[PBEsol] hydroxylated β-Ga2O3(010), with 5.8 terminal OH and 5.8 bridging OH per nm², band of the bend of OH bonded to two Ga (the 6th highest in wavenumber of 6 such; 2 modes per cell), 1.4 nm² cell (remark: not checked against measurements; rough, from few k-points): integrated IR absorption intensity per cell, summed over both in-plane polarisations = 600 km/mol
[r2SCAN+rVV10] NH₂/H-terminated Si(100)-(2×1) (one of each per dimer, all NH₂ on the same side of the dimer row), band of the antisymmetric N-H stretch of NH2 bonded to Hf and Si (one mode per cell) at the reacting site after the step N-H* + HfCl4 → N-HfCl3* + HCl, 1.2 nm² surface cell (remark: not checked against measurements; this method's intensities are noisy on Si and Ge, and weak ones by twofold or more; the product may have lower forms): IR intensity per cell from the dynamic dipole normal to the surface = 0.2 km/mol
[r2SCAN+rVV10] OH-covered monoclinic HfO₂(1̄11) (2.3 terminal OH nm⁻², 2.3 bridging OH nm⁻²), band of the bend of OH bonded to two Hf (the lower in wavenumber of 2 such; 2 modes per cell) at the reacting site before the step O-H* + HfCl4 → O-HfCl3* + HCl, 1.3 nm² surface cell (remark: not checked against measurements): IR intensity per cell from the dynamic dipole normal to the surface = 60 km/mol
[rev-vdW-DF2] β-Si3N4(0001) with 6.0 NH2 and 6.0 NH per nm², band of the N-H stretch of weakly hydrogen-bonded NH2 bonded to Hf and Si (the higher in wavenumber of 2 such; one mode per cell) at the reacting site after the step N-HfCl3* + NH3 → N-HfCl2(NH2)* + HCl (earlier: HfCl4 binds at N-H and loses Cl as HCl), 1.5 nm² cell (remark: not checked against measurements; the product may have lower forms): IR intensity per cell from the dynamic dipole normal to the surface = 10 km/mol
[PBEsol] hydroxylated (0001) surface of α-Al₂O₃ at a bridging OH coverage of 15.3 nm⁻², band of the bend of OH bonded to two Al and Hf (the 2nd highest in wavenumber of 3 such; one mode per cell) at the reacting site after the step O-H* + Hf(MeCp)2Me(OMe) → O-Hf(MeCp)2(OMe)* + CH4, 1.4 nm² surface cell (remark: not checked against measurements; the product may have lower forms; rough, from few k-points): integrated IR absorption intensity per cell, summed over both in-plane polarisations = 41 km/mol
[PBEsol] zinc-blende ZnS(110) slab bearing two intact H₂S, one SH and one H for every three surface Zn atoms, band of the Zn-S stretch of SH bonded to Zn (2 modes per cell), 1.2 nm² surface cell (remark: not checked against measurements): IR intensity per cell from the dynamic dipole normal to the surface = 5.6 km/mol
[rev-vdW-DF2] amorphous InGaZnO₄ with 6.9 OH/nm², band of the bend of OH bonded to Ga and In (the 2nd highest in wavenumber of 3 such; one mode per cell), 1.2 nm² surface cell (remark: not checked against measurements; one small patch, and a learned potential made the glass): IR intensity per cell from the dynamic dipole normal to the surface = 8.6 km/mol
[PBEsol] (101)-oriented alpha-cristobalite SiO₂ with 4.9 Q3 Si-OH surface sites per nm², band of the skeletal bend at C bonded to Mo and O (mixed with the skeletal bend at Mo bonded to five C and O; the highest in wavenumber of 4 such; 2 modes per cell) at the reacting site after the step Mo(CO)6 → Mo(CO)5* + CO, 1.6 nm² surface cell (remark: not checked against measurements; the product may have lower forms): IR intensity per cell from the dynamic dipole normal to the surface = 9.9 km/mol
[PBEsol] AlN(101̄0) with 1 ML NH₂ atop surface Al and 1 ML H atop surface N (one per site), band of the rock of NH2 bonded to Al (mixed with the Al-N stretch of NH2 bonded to Al; 6 modes per cell) at the reacting site before the step N-H* + MoO2Cl2 → N-MoO2Cl* + HCl, 0.9 nm² surface cell (remark: not checked against measurements; rough, from few k-points): integrated IR absorption intensity per cell, summed over both in-plane polarisations = 440 km/mol
[PBEsol] clean Si0.5Ge0.5(001)-2×1, band of the antisymmetric Si-Cl stretch of Cl bonded to Si (one mode per cell) at the reacting site after the step SiH2Cl2(g) → SiHCl2* + H* (at the two atoms of one dimer (bare Si and bare Si)), 2.5 nm² surface cell (remark: not checked against measurements; the product may have lower forms; rough, from few k-points): integrated IR absorption intensity per cell, summed over both in-plane polarisations = 110 km/mol
[PBEsol] hydroxylated (1̄11) surface of monoclinic ZrO₂ with 4.5 bridging OH groups per nm², band of the bend of OH bonded to two Zr (the higher in wavenumber of 2 such; 5 modes per cell) at the reacting site before the step O-H* + HfCl4 → O-HfCl3* + HCl, 1.3 nm² surface cell (remark: not checked against measurements): IR intensity per cell from the dynamic dipole normal to the surface = 59 km/mol
[r2SCAN+rVV10] clean Mo(110) surface, band of the wag of NH2 bonded to two Mo (one mode per cell) at the reacting site after the step NH3 → NH2* + H* (NH3 dissociates at a bond to H), 1.1 nm² surface cell (remark: not checked against measurements; the product may have lower forms): IR intensity per cell from the dynamic dipole normal to the surface = 0.0 km/mol
[PBEsol] OH/H-terminated Ge(100)-(2×1) (one of each per dimer, all OH on the same side of the dimer row), band of the antisymmetric Hf-N stretch of N bonded to two C and Hf (mixed with the rock of CH3 bonded to N; skeletal bend at N bonded to two C and Hf; one mode per cell) at the reacting site after the step O-H* + Hf(NEtMe)4 → O-Hf(NEtMe)3* + HNEtMe, 1.3 nm² surface cell (remark: not checked against measurements; the product may have lower forms): IR intensity per cell from the dynamic dipole normal to the surface = 0.5 km/mol
[rev-vdW-DF2] GaAs(100)-(2×2), ending in As dimers with one H each, band of the As-H stretch of AsH bonded to As and two Ga (4 modes per cell), 1.3 nm² cell (remark: not checked against measurements): IR intensity per cell from the dynamic dipole normal to the surface = 42 km/mol
[r2SCAN+rVV10] diamond(111) with each topmost C atom bonded to one H atom, band of the symmetric Hf-Cl stretch of Cl bonded to Hf (one mode per cell) at the reacting site after the step C-H* + HfCl4 → C-HfCl3* + HCl, 0.9 nm² surface cell (remark: not checked against measurements; the product may have lower forms; less sure, as it couples to atoms that were held): IR intensity per cell from the dynamic dipole normal to the surface = 18 km/mol
[rev-vdW-DF2] GaN(0001) with H₂O on one quarter of the topmost Ga atoms and OH on all the others, band of the rock of OH2 bonded to Ga (3 modes per cell), 1.0 nm² surface cell (remark: not checked against measurements; the slab has an unscreened polarization field): IR intensity per cell from the dynamic dipole normal to the surface = 5.6 km/mol